DFT results

Q: What does r2SCAN give for the (100) surface of CaTl2Br4 in C2/m, no. 12 (18.3 Å thick film)?
A: The ionization potential is 6.46 eV.

Q: What does r2SCAN+D3(BJ)+SOC give for AuAg5 in P4/mmm, no. 123?
A: The average DOS within approximately ±0.2 eV of the Fermi level is 0.247 states/eV per atom.